Relaxed structures from a DFT study of interstitial H in amorphous In-Al-Zn oxide (In:Al:Zn = 3:1:2)

They can include metastable forms and reference structures, such as a clean host or a free molecule. Learned potentials proposed many of the starting structures, and made any amorphous part.

A periodic cell (Al11HIn33O88Zn22, charge +1), relaxed in r2SCAN:
155
Lattice="12.5722 0 0 0 12.5722 0 0 0 12.5722" pbc="T T T"
In 7.857 8.617 0.06
In 10.438 0.627 0.152
In 6.218 3.936 0.223
In 4.813 10.751 0.194
O 5.898 6.058 0.3
O 8.421 12.37 0.488
O 4.795 0.268 0.727
O 8.376 4.079 0.677
Al 4.309 6.614 0.696
O 11.086 5.905 0.912
Zn 0.679 2.864 0.997
O 1.235 11.78 1.048
Zn 9.011 6.037 1.084
O 6.406 9.761 1.059
O 2.478 2.066 1.25
O 11.506 2.099 1.214
O 3.228 5.322 1.255
Zn 11.958 7.599 1.288
In 6.817 0.918 1.373
O 1.362 7.818 1.383
Zn 9.277 10.902 1.666
O 11.201 9.282 1.787
In 2.898 0.068 1.878
Zn 3.751 3.384 1.913
O 10.895 12.029 1.946
O 5.758 2.796 2.006
O 8.325 7.874 2.04
O 4.214 7.726 2.079
Zn 1.665 6.061 2.151
In 0.024 10.728 2.31
O 3.905 10.731 2.267
Zn 2.813 9.093 2.352
O 0.742 4.385 2.519
In 6.223 8.431 2.618
O 8.7 1.279 2.705
In 8.708 3.332 2.676
In 11.359 5.044 2.932
O 9.24 5.382 2.98
In 11.171 1.199 3.12
O 11.635 7.072 3.373
In 9.983 8.526 3.37
O 6.253 0.336 3.486
O 8.711 10.467 3.488
O 6.11 6.611 3.614
O 1.413 9.612 3.554
O 10.639 3.17 3.69
O 3.682 3.998 3.737
O 2.998 0.26 3.946
In 4.189 6.033 3.901
Zn 5.781 2.481 3.98
O 0.139 12.142 4.031
O 2.129 6.449 4.126
In 4.832 11.455 4.051
O 7.374 3.731 4.244
O 5.89 9.634 4.264
In 0.605 7.962 4.418
In 8.186 12.51 4.373
In 7.787 5.84 4.453
O 0.607 2.184 4.559
In 1.718 4.08 4.573
Al 1.442 0.605 4.726
O 11.257 9.641 4.838
O 10.334 0.17 4.922
O 8.829 7.639 4.973
Al 11.5 11.396 5.113
In 7.745 9.44 5.22
Zn 11.6 3.159 5.431
O 12.509 4.886 5.511
O 5.169 2.354 5.791
O 4.665 5.482 5.875
O 7.83 1.407 6.037
Zn 8.16 3.362 6.008
O 8.019 11.25 6.15
O 5.038 11.55 6.183
O 12.387 7.664 6.323
O 1.657 0.324 6.422
O 2.682 3.606 6.432
H 3.099 7.516 6.436
Zn 9.764 1.163 6.534
Al 4.441 3.82 6.46
O 10.095 3.082 6.598
O 7.644 5.34 6.559
Al 12.132 5.983 6.845
O 6.794 8.244 6.802
Al 11.463 9.2 6.761
O 11.951 11.04 6.752
O 3.748 8.014 6.945
Zn 3.214 11.791 6.907
In 5.94 0.85 7.071
Zn 2.28 1.928 7.223
O 9.755 9.079 7.239
Zn 5.867 10.091 7.238
In 5.516 6.703 7.26
In 8.772 7.186 7.274
O 10.462 5.883 7.421
O 2.199 10.31 7.604
O 3.938 0.602 8.039
O 5.352 3.993 8.015
Al 0.586 10.861 8.042
In 8.978 10.93 8.05
O 10.076 0.3 8.176
Al 3.168 9.054 8.301
O 0.332 5.661 8.432
O 12.353 9.3 8.384
In 10.463 4.06 8.52
Zn 7.231 4.551 8.514
O 7.161 10.244 8.654
O 6.993 0.602 8.837
O 4.639 9.738 8.891
O 12.016 2.723 8.97
O 8.584 3.263 9.043
O 2.368 2.467 9.106
O 8 6.373 9.087
Zn 8.695 1.292 9.18
O 4.993 6.602 9.285
O 0.665 12.085 9.262
O 2.36 7.953 9.417
In 0.11 7.574 9.517
Al 3.259 1.03 9.6
In 1.031 3.966 9.587
In 11.576 0.74 9.652
In 4.625 3.748 9.944
Al 6.053 9.949 9.933
Al 3.414 6.687 10.043
O 9.497 11.1 10.038
O 2.885 5.011 10.081
O 10.761 7.983 10.243
O 4.704 1.72 10.332
Zn 9.569 6.561 10.37
Zn 6.309 0.749 10.649
O 6.604 4.426 10.644
O 10.374 4.761 10.622
In 6.58 6.559 10.768
O 9.848 1.586 10.881
O 6.462 8.623 11.003
In 10.896 9.931 11.015
O 2.665 0.368 11.099
O 6.168 11.329 11.101
In 8.745 3.377 11.247
O 0.693 6.646 11.305
O 0.355 9.613 11.284
Zn 8.187 11.362 11.415
In 1.26 11.511 11.483
O 11.717 12.14 11.461
O 3.61 7.126 11.743
O 0.778 3.866 11.793
Zn 11.91 5.279 11.839
O 8.423 6.745 11.929
O 7.048 2.008 12.025
In 1.859 8.344 11.969
O 3.011 10.097 12.012
O 4.201 3.574 12.121
Zn 2.514 4.668 12.092
Zn 3.779 1.62 12.195
O 9.344 9.992 12.459

A periodic cell (Al11HIn33O88Zn22, charge +1), relaxed in HSE06:
155
Lattice="12.5722 0 0 0 12.5722 0 0 0 12.5722" pbc="T T T"
In 10.436 0.638 0.148
In 7.852 8.611 0.062
In 6.22 3.934 0.224
In 4.799 10.747 0.191
O 5.888 6.051 0.292
O 8.425 12.377 0.491
O 4.788 0.254 0.724
O 8.375 4.064 0.668
Al 4.304 6.609 0.698
O 11.091 5.922 0.912
Zn 0.676 2.867 1.004
O 6.357 9.7 1.029
Zn 9.015 6.036 1.072
O 1.246 11.764 1.056
O 11.503 2.087 1.219
O 3.222 5.318 1.239
O 2.482 2.06 1.255
Zn 11.967 7.617 1.306
In 6.814 0.92 1.358
O 1.366 7.815 1.37
Zn 9.297 10.902 1.664
O 11.199 9.292 1.819
In 2.898 0.063 1.877
Zn 3.756 3.39 1.918
O 10.905 12.035 1.934
O 5.764 2.788 2.003
O 8.316 7.882 2.041
O 4.21 7.702 2.096
Zn 1.69 6.065 2.165
In 0.023 10.738 2.318
O 3.906 10.729 2.274
Zn 2.81 9.089 2.36
O 0.734 4.401 2.529
In 6.216 8.416 2.616
O 8.713 1.283 2.718
In 8.725 3.331 2.659
In 11.357 5.053 2.91
O 9.24 5.377 2.969
In 11.128 1.192 3.112
O 11.627 7.069 3.381
In 9.979 8.528 3.378
O 6.273 0.32 3.471
O 1.387 9.594 3.547
O 8.708 10.463 3.482
O 6.109 6.617 3.638
O 10.652 3.178 3.672
O 3.668 4.04 3.731
O 2.995 0.249 3.933
In 4.191 6.048 3.933
Zn 5.833 2.463 3.982
In 4.842 11.457 4.039
O 0.134 12.136 4.035
O 2.139 6.474 4.133
O 7.407 3.723 4.223
O 5.897 9.639 4.247
In 7.789 5.831 4.439
In 0.598 7.951 4.419
In 8.193 12.489 4.373
O 0.631 2.189 4.557
In 1.724 4.077 4.575
Al 1.441 0.604 4.713
O 10.341 0.156 4.916
O 11.248 9.632 4.855
O 8.814 7.64 4.964
Al 11.505 11.384 5.12
In 7.734 9.428 5.207
Zn 11.613 3.163 5.415
O 12.537 4.875 5.536
O 5.196 2.388 5.793
O 4.694 5.514 5.905
O 7.827 1.382 6.018
Zn 8.207 3.341 5.979
O 8.064 11.212 6.141
O 5.041 11.578 6.167
O 12.394 7.647 6.318
O 1.664 0.332 6.403
O 2.713 3.62 6.416
Zn 9.759 1.129 6.536
Al 4.463 3.846 6.47
O 7.718 5.312 6.525
H 3.055 7.527 6.473
O 10.122 3.043 6.6
O 6.795 8.255 6.809
Al 11.469 9.18 6.761
O 11.947 11.021 6.759
Al 12.15 5.97 6.857
Zn 3.209 11.806 6.906
O 3.71 8.039 6.952
In 5.925 0.88 7.071
Zn 2.295 1.941 7.199
In 8.782 7.153 7.247
Zn 5.87 10.129 7.24
In 5.472 6.778 7.283
O 9.773 9.036 7.265
O 10.484 5.865 7.439
O 2.206 10.334 7.641
O 3.926 0.625 8.035
O 5.358 3.998 8.03
In 9.002 10.884 8.05
Al 0.577 10.847 8.053
O 10.049 0.279 8.192
Al 3.165 9.072 8.33
O 0.354 5.658 8.441
O 12.373 9.272 8.375
In 10.457 4.045 8.52
Zn 7.236 4.566 8.485
O 7.151 10.32 8.65
O 6.948 0.676 8.838
O 4.656 9.728 8.889
O 11.991 2.726 9.011
O 8.584 3.274 9.038
O 2.312 2.454 9.085
O 7.989 6.383 9.064
Zn 8.675 1.298 9.17
O 4.984 6.606 9.296
O 0.621 12.071 9.264
O 2.365 7.957 9.429
In 0.113 7.557 9.511
Al 3.227 1.048 9.589
In 1.023 3.958 9.598
In 11.555 0.737 9.651
Al 6.068 9.958 9.93
In 4.652 3.76 9.958
O 9.505 11.053 10.037
O 2.9 4.999 10.08
Al 3.405 6.683 10.056
O 4.662 1.739 10.331
O 10.784 7.967 10.264
Zn 9.558 6.565 10.356
Zn 6.262 0.751 10.647
O 10.361 4.763 10.619
O 6.612 4.435 10.655
In 6.583 6.561 10.763
O 9.817 1.585 10.887
O 6.511 8.623 10.966
In 10.891 9.908 11.026
O 2.639 0.37 11.082
O 6.17 11.326 11.109
In 8.737 3.38 11.235
O 0.706 6.659 11.292
O 0.34 9.635 11.326
Zn 8.197 11.354 11.419
In 1.24 11.525 11.492
O 11.711 12.171 11.462
O 0.777 3.878 11.791
Zn 11.909 5.296 11.832
O 3.604 7.132 11.75
O 8.415 6.75 11.924
O 7.028 2.007 12.026
In 1.856 8.355 11.965
O 3.008 10.1 12.008
O 4.215 3.572 12.127
Zn 2.524 4.665 12.082
Zn 3.758 1.618 12.193
O 9.338 9.977 12.463

A periodic cell (Al11HIn33O88Zn22, charge -1), relaxed in r2SCAN:
155
Lattice="12.5722 0 0 0 12.5722 0 0 0 12.5722" pbc="T T T"
O 2.905 9.868 0.034
In 7.875 8.565 0.104
In 10.352 0.612 0.156
In 4.788 10.73 0.156
In 6.22 3.977 0.261
O 5.884 6.103 0.274
O 8.398 12.31 0.539
O 4.799 0.254 0.687
O 8.377 4.099 0.715
Al 4.287 6.635 0.702
Zn 0.655 2.861 1.01
O 11.147 5.908 1.001
O 6.361 9.682 1.037
O 1.145 11.981 0.996
Zn 9.105 6.049 1.143
O 2.494 2.07 1.202
O 11.481 2.066 1.174
O 1.359 7.606 1.221
O 3.296 5.268 1.268
In 6.81 0.921 1.371
Zn 12.023 7.619 1.411
Zn 9.339 10.772 1.67
O 11.141 9.28 1.784
In 2.896 0.056 1.86
Zn 3.737 3.364 1.936
O 10.869 12.013 1.927
O 5.741 2.79 1.974
Zn 2.787 9.179 2.002
Zn 1.672 5.971 2.127
O 4.216 7.724 2.102
O 8.348 7.879 2.093
In 12.57 10.77 2.219
O 3.983 10.8 2.302
O 0.761 4.292 2.52
O 8.765 1.305 2.685
In 8.793 3.366 2.68
In 6.213 8.464 2.691
In 11.119 1.187 3.086
In 11.472 5.111 3.13
O 9.345 5.41 3.056
O 1.349 9.59 3.202
O 6.296 0.342 3.438
In 10.12 8.47 3.433
O 11.883 7.155 3.473
O 8.716 10.483 3.499
O 6.138 6.606 3.632
O 10.698 3.157 3.703
O 3.829 3.942 3.783
O 2.996 0.336 3.909
In 4.216 6.041 3.933
Zn 5.709 2.651 3.967
In 4.873 11.487 4.027
O 0.139 12.202 4.008
O 2.159 6.235 4.059
O 7.396 3.746 4.183
In 8.194 12.511 4.331
O 5.97 9.65 4.394
In 7.821 5.853 4.489
O 0.685 2.235 4.633
In 1.788 4.092 4.592
In 0.917 8.054 4.609
Al 1.46 0.636 4.716
O 10.33 0.178 4.92
O 11.201 9.716 4.877
O 8.969 7.592 4.969
Al 11.528 11.439 5.11
In 7.932 9.425 5.263
O 12.431 4.903 5.406
Zn 11.655 3.082 5.456
H 2.141 8.61 5.709
O 5.215 2.399 5.809
O 7.848 1.4 6.027
Zn 8.204 3.318 5.963
O 4.695 5.538 5.952
O 7.915 11.299 6.121
O 4.961 11.642 6.108
O 1.667 0.336 6.41
O 12.138 7.669 6.409
O 2.722 3.627 6.474
Al 4.484 3.854 6.505
O 7.806 5.188 6.525
Zn 9.761 1.098 6.562
O 10.164 3.001 6.621
O 6.964 8.045 6.67
O 11.995 11.096 6.743
Al 12.048 5.965 6.776
Al 11.365 9.27 6.773
Zn 5.653 9.924 6.856
Zn 3.183 11.784 6.905
In 5.941 0.83 7.039
Zn 2.323 1.928 7.237
O 4.23 8.654 7.233
O 9.617 9.183 7.203
In 5.356 6.932 7.286
In 8.809 7.15 7.293
O 10.428 5.816 7.461
O 2.213 10.429 7.85
O 3.946 0.62 8.02
O 5.391 3.921 8.053
Al 0.555 10.91 8.088
In 8.609 10.974 8.081
O 9.984 0.253 8.227
O 0.328 5.568 8.312
Zn 7.234 4.59 8.407
O 12.255 9.388 8.431
In 10.445 4.023 8.536
O 6.699 10.214 8.453
Al 3.239 9.216 8.57
O 7.015 0.475 8.811
O 11.995 2.719 9.016
O 8.547 3.272 9.039
O 8.012 6.335 9.098
Zn 8.639 1.336 9.179
O 2.301 2.371 9.153
O 4.99 6.551 9.315
In 0.084 7.509 9.291
O 2.327 7.867 9.32
O 0.586 12.153 9.301
Al 3.266 0.968 9.601
In 1.029 3.955 9.595
In 11.485 0.765 9.651
O 4.227 9.846 9.833
In 4.686 3.726 9.97
O 2.895 4.948 10.044
Al 3.385 6.638 10.016
Al 5.934 9.955 9.983
O 9.281 10.924 9.992
O 10.744 7.931 10.091
O 4.71 1.676 10.326
Zn 9.58 6.519 10.396
Zn 6.324 0.713 10.654
O 6.646 4.421 10.706
O 10.375 4.726 10.658
In 6.608 6.562 10.763
O 9.787 1.595 10.889
O 6.649 8.634 10.921
In 10.853 9.872 10.862
O 2.743 0.202 11.092
O 0.622 6.602 11.098
O 6.21 11.33 11.147
In 8.704 3.409 11.256
O 0.331 9.665 11.298
O 11.556 12.083 11.416
Zn 8.165 11.278 11.494
In 1.123 11.586 11.482
O 3.542 7.046 11.726
O 0.796 3.887 11.814
Zn 11.916 5.312 11.884
In 1.763 8.26 11.851
O 7.055 1.999 12.026
O 8.465 6.698 11.972
O 4.233 3.555 12.085
Zn 2.559 4.633 12.095
Zn 3.79 1.598 12.182
O 9.377 9.93 12.43

A periodic cell (Al11HIn33O88Zn22, charge -1), relaxed in HSE06:
155
Lattice="12.5722 0 0 0 12.5722 0 0 0 12.5722" pbc="T T T"
O 2.971 9.802 0.045
In 7.883 8.557 0.104
In 10.345 0.634 0.158
In 4.805 10.72 0.184
In 6.22 3.963 0.268
O 5.875 6.086 0.276
O 8.41 12.329 0.54
O 4.774 0.243 0.674
O 8.375 4.08 0.71
Al 4.28 6.615 0.7
Zn 0.646 2.872 1.01
O 11.149 5.912 0.995
O 6.354 9.636 1.031
O 1.177 11.928 0.988
Zn 9.109 6.041 1.131
O 2.481 2.055 1.206
O 11.477 2.055 1.183
O 3.269 5.264 1.25
O 1.351 7.603 1.209
In 6.794 0.909 1.375
Zn 12.021 7.625 1.426
Zn 9.349 10.785 1.672
O 11.142 9.287 1.803
In 2.898 0.046 1.863
Zn 3.722 3.379 1.901
O 10.884 12.015 1.915
O 5.737 2.78 1.983
Zn 2.791 9.17 2.001
Zn 1.682 5.984 2.14
O 4.215 7.679 2.121
O 8.344 7.859 2.084
In 0.001 10.772 2.225
O 3.979 10.796 2.308
O 0.755 4.305 2.527
O 8.782 1.303 2.713
In 8.802 3.355 2.669
In 6.217 8.412 2.664
O 9.351 5.39 3.046
In 11.078 1.172 3.084
In 11.469 5.112 3.112
O 1.336 9.572 3.189
O 6.358 0.186 3.365
In 10.124 8.49 3.448
O 11.869 7.146 3.475
O 8.751 10.44 3.506
O 10.708 3.154 3.687
O 6.142 6.595 3.666
O 3.839 3.987 3.757
O 2.991 0.323 3.899
Zn 5.651 2.844 3.972
In 4.21 6.078 3.961
In 4.892 11.446 4.019
O 0.132 12.202 4.008
O 2.16 6.238 4.071
O 7.419 3.76 4.167
O 5.962 9.61 4.345
In 8.199 12.469 4.338
In 7.844 5.848 4.474
O 0.712 2.245 4.64
In 1.787 4.105 4.59
In 0.906 8.055 4.604
Al 1.459 0.637 4.7
O 10.331 0.15 4.922
O 11.238 9.699 4.888
O 8.956 7.597 4.96
Al 11.54 11.425 5.121
In 7.873 9.391 5.226
Zn 11.653 3.084 5.441
O 12.442 4.889 5.422
H 2.131 8.614 5.7
O 5.238 2.479 5.82
Zn 8.217 3.293 5.936
O 7.826 1.365 6.004
O 4.682 5.588 5.984
O 7.964 11.229 6.127
O 4.983 11.669 6.096
O 1.665 0.335 6.388
O 12.152 7.636 6.388
O 2.732 3.648 6.454
Al 4.479 3.906 6.542
O 7.833 5.183 6.502
Zn 9.738 1.07 6.555
O 10.161 2.969 6.615
O 6.981 8.067 6.708
Al 12.059 5.946 6.787
Al 11.401 9.234 6.77
O 11.986 11.078 6.758
Zn 5.682 10.007 6.949
Zn 3.184 11.802 6.891
In 5.914 0.887 7.033
Zn 2.314 1.943 7.199
O 4.251 8.72 7.238
O 9.676 9.117 7.245
In 5.346 6.995 7.294
In 8.817 7.127 7.273
O 10.44 5.798 7.473
O 2.23 10.462 7.879
O 3.923 0.659 7.999
O 5.383 3.957 8.08
Al 0.556 10.892 8.092
In 8.703 10.878 8.069
O 9.937 0.238 8.232
O 0.34 5.568 8.325
Zn 7.239 4.604 8.39
O 12.311 9.341 8.403
In 10.427 4.007 8.531
O 6.763 10.264 8.505
Al 3.255 9.243 8.587
O 6.917 0.597 8.825
O 11.957 2.718 9.044
O 8.539 3.28 9.036
O 2.228 2.36 9.112
O 8.01 6.346 9.086
Zn 8.596 1.331 9.167
O 4.997 6.579 9.313
In 0.107 7.496 9.3
O 2.353 7.883 9.324
O 0.518 12.133 9.298
In 11.439 0.759 9.642
Al 3.221 0.995 9.576
In 1.013 3.945 9.595
O 4.267 9.874 9.822
In 4.707 3.74 9.997
O 2.908 4.938 10.019
Al 3.389 6.634 10.011
Al 5.965 9.97 10.011
O 9.325 10.898 9.996
O 10.793 7.921 10.146
O 4.644 1.702 10.329
Zn 9.575 6.53 10.378
Zn 6.256 0.725 10.67
O 6.649 4.428 10.722
O 10.358 4.729 10.652
In 6.611 6.565 10.763
O 9.747 1.593 10.891
O 6.667 8.631 10.924
In 10.862 9.851 10.907
O 2.687 0.223 11.056
O 0.655 6.608 11.097
In 8.695 3.413 11.246
O 6.229 11.336 11.178
O 0.341 9.69 11.32
O 11.542 12.121 11.425
Zn 8.191 11.287 11.49
In 1.076 11.627 11.468
O 3.534 7.017 11.724
O 0.793 3.895 11.8
Zn 11.913 5.325 11.871
In 1.772 8.268 11.856
O 7.022 1.999 12.045
O 8.458 6.701 11.96
O 4.231 3.561 12.1
Zn 2.554 4.668 12.061
Zn 3.743 1.595 12.175
O 9.373 9.925 12.44

A periodic cell (Al11HIn33O88Zn22, charge +1), relaxed in r2SCAN:
155
Lattice="12.5722 0 0 0 12.5722 0 0 0 12.5722" pbc="T T T"
In 7.894 8.622 0.023
In 10.379 0.665 0.15
In 6.222 3.941 0.226
In 4.83 10.731 0.184
O 5.895 6.062 0.29
O 8.389 12.371 0.521
O 4.763 0.246 0.708
O 8.377 4.071 0.663
Al 4.329 6.644 0.711
O 11.104 5.925 0.912
Zn 0.67 2.834 0.997
O 6.379 9.678 1.05
O 1.231 11.91 0.98
Zn 9.003 6.042 1.079
O 2.46 2.061 1.245
O 11.468 2.134 1.211
O 3.167 5.4 1.215
Zn 12.045 7.571 1.271
In 6.781 0.908 1.388
O 1.439 8.021 1.65
Zn 9.184 10.921 1.699
Zn 3.73 3.433 1.792
O 11.319 9.253 1.805
In 2.927 0.076 1.878
O 10.815 12.095 1.94
O 5.785 2.776 1.994
O 8.394 7.883 2.003
In 12.477 10.881 2.051
Zn 1.658 6.099 2.198
O 4.285 7.655 2.173
O 3.861 10.698 2.292
O 0.751 4.372 2.504
In 6.332 8.365 2.647
Zn 2.941 9.037 2.578
In 8.679 3.336 2.659
O 8.796 1.287 2.751
In 11.351 5.02 2.888
O 9.244 5.382 2.954
In 11.113 1.27 3.135
O 6.377 0.101 3.356
O 11.755 7.027 3.369
In 10.062 8.492 3.37
O 8.816 10.378 3.512
O 6.183 6.536 3.626
O 10.618 3.227 3.748
O 3.801 3.976 3.658
O 3.046 0.272 3.929
In 4.234 6.043 3.944
Zn 5.611 2.819 3.964
In 4.886 11.398 4.023
O 0.314 11.851 3.969
O 2.139 6.263 4.144
O 7.378 3.716 4.228
O 5.945 9.561 4.301
In 8.245 12.444 4.348
O 0.556 2.074 4.412
O 2.208 9.173 4.435
In 1.753 4.026 4.517
In 7.845 5.796 4.522
In 0.647 7.789 4.596
Al 1.451 0.528 4.653
O 11.437 9.482 4.842
O 10.48 0.071 4.88
O 8.947 7.581 4.934
Al 11.617 11.258 5.075
H 2.824 9.011 5.177
In 7.799 9.338 5.296
Zn 11.638 3.145 5.455
O 0.04 4.808 5.648
O 5.249 2.406 5.805
O 4.704 5.492 5.919
O 7.896 1.297 6.019
Zn 8.236 3.222 5.961
O 8.112 11.193 6.097
O 4.984 11.574 6.127
O 2.73 3.562 6.341
O 1.614 0.336 6.367
Zn 9.853 0.984 6.52
Al 4.475 3.83 6.519
O 7.89 5.109 6.547
O 12.396 7.58 6.479
O 10.174 2.903 6.636
O 6.966 7.953 6.715
Al 11.462 9.127 6.845
O 11.938 10.961 6.758
Zn 3.157 11.793 6.885
In 5.947 0.806 7.012
Al 12.206 5.893 6.987
O 4.093 8.554 6.952
Zn 5.547 9.938 7.129
Zn 2.306 1.914 7.172
O 9.739 9 7.248
In 5.313 6.893 7.268
In 8.831 7.04 7.273
O 10.53 5.776 7.508
O 2.143 10.343 7.638
O 3.918 0.631 7.98
In 8.829 10.832 8.047
O 5.338 3.992 8.069
Al 0.532 10.832 8.083
O 10.022 0.184 8.223
Zn 7.218 4.546 8.422
Al 3.19 9.156 8.368
O 6.913 10.165 8.444
In 10.439 3.945 8.535
O 12.294 9.293 8.499
O 0.386 5.644 8.587
O 6.957 0.517 8.805
O 2.435 2.53 9.046
O 12.025 2.662 9.012
O 8.535 3.221 9.041
Zn 8.641 1.269 9.101
O 8.042 6.294 9.102
O 4.979 6.636 9.315
O 2.356 7.917 9.337
O 4.406 9.944 9.29
O 0.603 12.073 9.284
Al 3.29 1.07 9.555
In 1.038 3.909 9.626
In 0.197 7.573 9.646
In 11.511 0.709 9.669
Al 6.01 9.992 9.92
In 4.618 3.786 9.993
O 9.343 10.867 10.022
Al 3.419 6.75 10.102
O 2.894 5.063 10.167
O 4.716 1.742 10.33
Zn 9.594 6.501 10.36
O 10.848 7.881 10.402
Zn 6.311 0.746 10.635
O 10.375 4.692 10.637
O 6.591 4.425 10.677
In 6.613 6.567 10.739
O 9.789 1.544 10.862
O 6.571 8.649 10.926
O 2.612 0.445 11.033
In 10.89 9.896 11.003
O 6.218 11.342 11.121
In 8.696 3.356 11.226
O 0.364 9.623 11.358
In 1.258 11.542 11.411
Zn 8.193 11.348 11.46
O 11.632 12.086 11.477
O 0.76 6.707 11.55
O 0.748 3.855 11.792
Zn 11.889 5.26 11.842
O 3.643 7.269 11.786
O 8.438 6.733 11.919
O 7.035 1.991 12.028
Zn 2.441 4.748 12.103
O 2.975 10.203 12.077
Zn 3.748 1.613 12.172
O 4.17 3.57 12.193
In 1.895 8.44 12.153
O 9.394 10.003 12.525

A periodic cell (Al11HIn33O88Zn22, charge +1), relaxed in HSE06:
155
Lattice="12.5722 0 0 0 12.5722 0 0 0 12.5722" pbc="T T T"
In 7.88 8.617 0.032
In 10.384 0.679 0.144
In 6.225 3.935 0.224
In 4.816 10.723 0.183
O 5.892 6.051 0.285
O 8.397 12.385 0.521
O 4.751 0.228 0.706
O 8.376 4.059 0.658
Al 4.329 6.631 0.708
O 11.12 5.953 0.917
Zn 0.667 2.841 1.001
O 6.329 9.62 1.026
O 1.256 11.864 0.99
Zn 9.007 6.048 1.075
O 2.46 2.048 1.246
O 11.466 2.126 1.215
O 3.167 5.388 1.197
Zn 12.041 7.604 1.322
In 6.771 0.904 1.377
O 1.445 8.002 1.619
Zn 9.196 10.931 1.694
Zn 3.733 3.43 1.78
In 2.927 0.068 1.882
O 11.318 9.283 1.858
O 10.816 12.115 1.932
O 5.799 2.769 1.99
O 8.383 7.893 2.009
In 12.466 10.913 2.069
Zn 1.681 6.089 2.195
O 4.284 7.621 2.186
O 3.86 10.69 2.301
O 0.742 4.381 2.513
In 8.676 3.342 2.648
In 6.327 8.35 2.648
Zn 2.945 9.018 2.575
O 8.799 1.3 2.775
In 11.348 5.034 2.875
O 9.243 5.38 2.945
In 11.066 1.281 3.13
O 6.402 0.054 3.324
O 11.746 7.032 3.385
In 10.051 8.522 3.397
O 8.809 10.384 3.504
O 3.807 3.992 3.647
O 10.622 3.246 3.73
O 6.182 6.55 3.666
O 3.034 0.259 3.92
Zn 5.612 2.869 3.964
In 4.24 6.04 3.964
In 4.901 11.391 4.014
O 0.311 11.836 3.983
O 2.148 6.246 4.143
O 7.393 3.732 4.215
O 5.955 9.563 4.281
In 8.246 12.421 4.349
O 0.566 2.081 4.405
O 2.184 9.129 4.423
In 1.754 4.021 4.514
In 7.858 5.803 4.516
Al 1.441 0.53 4.642
In 0.652 7.737 4.61
O 10.489 0.073 4.877
O 8.93 7.597 4.931
O 11.422 9.482 4.877
Al 11.615 11.256 5.094
H 2.798 9.011 5.168
In 7.764 9.327 5.312
Zn 11.633 3.148 5.441
O 0.049 4.798 5.654
O 5.264 2.446 5.812
Zn 8.255 3.209 5.936
O 4.692 5.522 5.946
O 7.881 1.276 6
O 8.184 11.156 6.095
O 4.989 11.609 6.115
O 2.743 3.571 6.322
O 1.608 0.349 6.352
Zn 9.836 0.964 6.52
Al 4.477 3.857 6.533
O 7.917 5.107 6.528
O 12.395 7.551 6.473
O 10.178 2.882 6.634
O 6.985 7.945 6.739
Al 11.475 9.11 6.837
O 11.931 10.956 6.776
O 4.091 8.585 6.943
Zn 3.147 11.82 6.872
In 5.928 0.845 7.01
Al 12.206 5.871 6.992
Zn 2.301 1.929 7.157
Zn 5.512 10.018 7.205
In 5.304 6.941 7.268
In 8.84 7.023 7.275
O 9.771 8.957 7.289
O 10.536 5.752 7.519
O 2.158 10.367 7.658
O 3.902 0.654 7.975
In 8.879 10.786 8.049
O 5.341 3.998 8.08
Al 0.534 10.819 8.089
O 10 0.179 8.232
Zn 7.227 4.552 8.407
Al 3.197 9.165 8.369
In 10.431 3.929 8.539
O 12.337 9.259 8.474
O 6.949 10.201 8.455
O 0.396 5.63 8.584
O 6.909 0.591 8.804
O 2.374 2.515 9.033
O 11.997 2.657 9.046
O 8.537 3.226 9.046
Zn 8.621 1.268 9.097
O 8.048 6.293 9.101
O 4.457 9.958 9.236
O 4.987 6.651 9.309
O 2.378 7.925 9.337
O 0.565 12.049 9.294
Al 3.257 1.084 9.546
In 1.021 3.901 9.636
In 0.207 7.553 9.619
In 11.491 0.697 9.669
Al 6.044 9.997 9.923
In 4.643 3.792 10.003
O 9.376 10.857 10.026
O 2.92 5.05 10.149
Al 3.426 6.744 10.099
O 4.672 1.757 10.329
Zn 9.597 6.506 10.365
O 10.872 7.877 10.395
Zn 6.266 0.752 10.634
O 10.368 4.693 10.644
O 6.594 4.433 10.687
In 6.621 6.568 10.73
O 9.768 1.543 10.87
O 6.596 8.646 10.909
O 2.59 0.437 11.017
In 10.887 9.873 11.024
O 6.228 11.338 11.129
In 8.697 3.355 11.223
O 0.346 9.64 11.404
In 1.243 11.544 11.419
O 0.79 6.707 11.493
Zn 8.21 11.348 11.46
O 11.634 12.114 11.485
O 0.751 3.871 11.79
Zn 11.895 5.286 11.841
O 3.641 7.257 11.785
O 8.432 6.745 11.92
O 7.018 1.99 12.028
O 2.984 10.185 12.045
Zn 2.457 4.753 12.076
In 1.892 8.435 12.132
Zn 3.722 1.605 12.168
O 4.181 3.563 12.198
O 9.381 9.988 12.526
